Compound  Space group  Theory  Result
V₅Ge₂B  I4/mcm  DFT (r2SCAN)  orbital-resolved DOS at EF for V 3d (eV⁻¹ per V atom) 0.75; orbital-resolved DOS at EF for Ge 4s (eV⁻¹ per Ge atom) 0.011; orbital-resolved DOS at EF for Ge 4p (eV⁻¹ per Ge atom) 0.11; orbital-resolved DOS at EF for B 2p (eV⁻¹ per B atom) 0.081
Mg₃Te₂Se  Cc  r²SCAN+rVV10  hole mass 3° off the ab-plane normal 0.58 m₀; hole mass 3° off the a-axis 1.9 m₀; mh* along b 3.9 m₀